DFT results

HSE predicts that Ta_{Si} in 4H-SiC (4H polytype, charge 0, spin 1/2, on the quasi-cubic site of Si, about C1 symmetry, nucleus: Si with 4 C at 1.85 to 1.89 Å, 3.15 Å from the atom with the most spin, mean of 2 alike) (remark: not fully relaxed; the isotropic part lacks core polarization) has a ²⁹Si A-tensor principal component of least magnitude of -50.5 MHz, a ²⁹Si hyperfine parameter A_2 (principal values ordered by magnitude) of -50.9 MHz and a largest-magnitude principal component of A(²⁹Si) of -58.7 MHz.
HSE predicts that the Ga_{Si}-Se_{Si} associate in diamond cubic Si (#227) (charge 0, spin 1/2, about C3v symmetry, nucleus: Si with 4 Si at 2.36 Å, 4.49 Å from the atom with the most spin, mean of 3 alike) (remark: probably depends on the cell's size; the isotropic part lacks core polarization) has a ²⁹Si A-tensor principal component of least magnitude of -10.0 MHz, a ²⁹Si hyperfine parameter A_2 (principal values ordered by magnitude) of -10.2 MHz and a largest-magnitude principal component of A(²⁹Si) of -10.3 MHz.
HSE predicts that the Si_{Hf}-Ta_{Hf} associate in monoclinic HfO2 (charge 0, spin 1/2, about C1 symmetry, nucleus: Si with 3 O at 1.67 to 1.70 Å, part of the defect and with the most spin) (remark: the isotropic part lacks core polarization) has a ²⁹Si A-tensor principal component of least magnitude of -1652 MHz, a ²⁹Si hyperfine parameter A_2 (principal values ordered by magnitude) of -1653 MHz and a largest-magnitude principal component of A(²⁹Si) of -1832 MHz.
HSE gives Re_{Si} in beta-Si3N4 (charge +2, spin 1/2, about Cs symmetry, nucleus: Si with 4 N at 1.70 to 1.78 Å, 3.03 Å from the atom with the most spin, mean of 2 alike) (remark: the isotropic part lacks core polarization) a ²⁹Si A-tensor principal component of least magnitude of -20.0 MHz, a ²⁹Si hyperfine parameter A_2 (principal values ordered by magnitude) of -20.3 MHz and a largest-magnitude principal component of A(²⁹Si) of -27.6 MHz.
HSE gives the F_{O}-Zr_{Si} associate in low quartz (SiO2) (charge 0, spin 1/2, about C1 symmetry, nucleus: Si with 3 O at 1.61 to 1.62 Å and 1 F at 1.69 Å, 3.01 Å from the atom with the most spin) (remark: this charge is never the stable one; the isotropic part lacks core polarization) a ²⁹Si A-tensor principal component of least magnitude of -104 MHz, a ²⁹Si hyperfine parameter A_2 (principal values ordered by magnitude) of -105 MHz and a largest-magnitude principal component of A(²⁹Si) of -140 MHz.
HSE gives Ti on Hf's site next to a vacancy of O in HfSiO4 (I41/amd) (charge -2, spin 1, about Cs symmetry, nucleus: Si with 4 O at 1.58 to 1.65 Å, 3.16 Å from the atom with the most spin) (remark: the isotropic part lacks core polarization) a ²⁹Si A-tensor principal component of least magnitude of -5.21 MHz, a ²⁹Si hyperfine parameter A_2 (principal values ordered by magnitude) of -5.66 MHz and a largest-magnitude principal component of A(²⁹Si) of -6.88 MHz.
HSE gives the Si_{La}-H_{i} associate in A-type La2O3 (charge +1, spin 1/2, about C1 symmetry, nucleus: Si with 4 O at 1.64 to 1.67 Å, part of the defect, 4.07 Å from the atom with the most spin) (remark: this charge is never the stable one; probably depends on the cell's size; the isotropic part lacks core polarization) a ²⁹Si A-tensor principal component of least magnitude of -13.0 MHz, a ²⁹Si hyperfine parameter A_2 (principal values ordered by magnitude) of -13.2 MHz and a largest-magnitude principal component of A(²⁹Si) of -14.0 MHz.
HSE gives Al on Si's site next to Al on Si's site in Si2N2O (Cmc21) (charge 0, spin 1, about C1 symmetry, nucleus: Si with 1 O at 1.61 Å and 3 N at 1.67 to 1.77 Å, 3.38 Å from the atom with the most spin) (remark: the isotropic part lacks core polarization) a ²⁹Si A-tensor principal component of least magnitude of 13.1 MHz, a ²⁹Si hyperfine parameter A_2 (principal values ordered by magnitude) of 13.8 MHz and a largest-magnitude principal component of A(²⁹Si) of 14.4 MHz.
HSE predicts that vanadium in an interstitial position in zinc-blende Si0.5Ge0.5 (#216) (an ordered alloy, charge +2, spin 3/2, about Td symmetry, nucleus: Si with 4 Ge at 2.40 Å, 6.07 Å from the atom with the most spin, mean of 12 alike) (remark: the isotropic part lacks core polarization) has a ²⁹Si A-tensor principal component of least magnitude of -0.72 MHz, a ²⁹Si hyperfine parameter A_2 (principal values ordered by magnitude) of -0.76 MHz and a largest-magnitude principal component of A(²⁹Si) of -1.24 MHz.